DFT results

crystal & space group & system & functional & remark & result \\
\hline
α-quartz silica & P3$_{2}$21 & S on the O site adjacent to As on the Si site, charge -1, atom: Si with 3 O at 1.61 to 1.63 Å and 1 S at 2.08 Å, 2.1 Å from the defect & PBEsol ΔSCF on r2SCAN geometries & such values missed their lab check; the frozen core may make Si's shifts 10 to 20% too large & core-level Si 2p binding-energy shift (relative to the perfect crystal) -1.40 eV \\
InGaZnO$_{4}$ (amorphous, low density, 5.24 g/cm³) & - & O atom (bonded to 1 In, 1 Ga and 1 Zn; 3.98 Å from the defect) at interstitial H (charge +1; as a hydroxyl; nearest metals Ga at 2.3 Å, Zn at 2.6 Å, In at 2.6 Å, Zn at 3.1 Å and Zn at 3.4 Å) & r2SCAN & not checked against measurements; a learned potential made the glass; without the cell's charged background, about 0.2 eV higher per unit of positive charge; with the core hole its sign may differ & initial-state O 1s binding-energy shift (relative to its element's mean in the defect-free film) -0.38 eV; initial-state O 1s binding-energy shift (relative to the same atom without the defect) 0.04 eV \\
cluster of 3 Rh atoms on the bare monoclinic HfO$_{2}$($\bar{1}$11) surface & - & minimum-energy configuration found, non-reacted with the surface & r2SCAN+rVV10 & this method missed its lab check & energy per atom relative to the bulk metal 2.26 eV; binding energy per atom against free atoms (positive if bound) 3.52 eV \\
Ag at the Σ3 (111)[1$\bar{1}$0] symmetric tilt grain boundary of bcc Mo & - & most favorable segregation site, 1 solute per 0.69 nm² & r2SCAN & - & shortest Ag-Mo distance from the solute 2.84 Å; Bader charge of the Ag solute -0.55 e; Voronoi volume of the Ag solute 18.7 Å³ \\
a-Si$_{3}$N$_{4}$ with 4.3 NH$_{2}$/nm² and 4.3 NH/nm² & - & reaction [C2H3O2]* + Mo(CO)6 → [C2H3O2]Mo(CO)5* + CO at a full inhibitor layer of acetic acid (bound by AcOH + NH2* → C2H3O2* + NH3; 4.3 per nm²), less one molecule per cell,, 1.16 nm² supercell & r2SCAN+rVV10 & one patch of a glass that a learned potential made; the slab has a lower form & Bader charge of the reacting O atom at the transition state -1.25 e; Bader charge of the reacting Mo atom at the transition state 1.48 e; Bader charge of the reacting C atom at the transition state 1.14 e \\
NH$_{3}$ adsorbed on TiN(111) with a full monolayer of O at the next N lattice sites and 1/3 ML H bonded to the O & - & intact molecule, surface coverage 1.08 nm^-2 & r2SCAN+rVV10 & not checked against measurements; an idealized termination & adsorption energy (negative if bound) -0.71 eV \\
Ru(0001), with a full layer of H in fcc hollows & - & C atom (in C4H9O; bonded to 2 H, O and C) of reacted butanal (turned into C4H9O (with H from the slab, on Ru)), coverage 0.99 per nm² & RPBE ΔSCF on r2SCAN+rVV10 geometries & not checked against measurements; other products may be lower & core-level C 1s binding-energy shift (relative to C bonded to H, O and C in gaseous butanal, after adding the adsorbate-free surface's work function) -2.74 eV \\
MeOH adsorbed on Si(100)-(2×1), with one Cl on each dimer atom & - & intact molecule, surface coverage 0.85 nm^-2 & r2SCAN+rVV10 & not checked against measurements & adsorption energy (negative if bound) -0.23 eV \\
the reaction NHN* → N2* + H* on Cu(111) & - & - & rev-vdW-DF2 & the saddle is mainly another motion than the bond's breaking & N-H distance in the transition state (breaking bond) 1.06 Å; magnitude of the transition state's imaginary frequency (rigid slab) 145 cm-1; net Bader charge on the adsorbate in the transition state -0.21 e; zero-point correction to the forward barrier -0.06 eV \\
interstitial O in amorphous In-Zn-O with an In/Zn atomic ratio of 2/1 & - & at a site where it rests at charge 0 as a peroxide ion, with O bonded to In at 2.21 Å, In at 2.27 Å, In at 2.27 Å, and O bonded to In at 2.09 Å, In at 2.36 Å, In at 2.64 Å & r2SCAN & a learned potential made the glass; not checked against measurements, and a related check on crystals missed; a single hole may be bound too weakly; one site in one model & effective correlation energy U -0.21 eV \\